Simulation summary

[DFT (r2SCAN)] cubic LiIn (space group Fd-3m, cubic): atomisation energy per atom = 2.35 eV atom⁻¹
[r2SCAN+rVV10] Cu12Sb4S13 tetrahedrite: atomisation energy per atom = 3.78 eV atom⁻¹
[r2SCAN+rVV10] orthorhombic Sr2SnS3F2 (space group Pnma, orthorhombic): atomisation energy per atom = 4.76 eV atom⁻¹
[DFT (r2SCAN)] hexagonal Mo5Ge3 (space group P6_3/mcm, hexagonal): atomisation energy per atom = 4.96 eV atom⁻¹
[RPA] spinel MnFe2O4 (space group Fd-3m), on the r2SCAN+U structure: atomisation energy per atom = 4.78 eV atom⁻¹
[DFT (r2SCAN)] Pt (space group Fm-3m): atomisation energy per atom = 5.68 eV atom⁻¹; vs experiment: cohesive energy 566 kJ/mol (atomisation enthalpy at 298 K)
[DFT (r2SCAN)] stibnite diantimony trisulfide (space group Pnma, orthorhombic): atomisation energy per atom = 3.09 eV atom⁻¹; vs experiment: cohesive energy 3.12 eV per atom (heats of formation)
[DFT (r2SCAN)] monoclinic nickel diphosphide (space group C2/c, monoclinic): atomisation energy per atom = 4.22 eV atom⁻¹